Computed values

According to HSE06, the point defect Va_{Zn}^{0} (site 1 of 3) in Zn3Cd3S4Te2 (Cm, monoclinic) (36-atom simulation cell) has a mean outward displacement of first-shell atoms from the defect site of -0.119 Å and a maximum change in position of a host atom of 0.604 Å.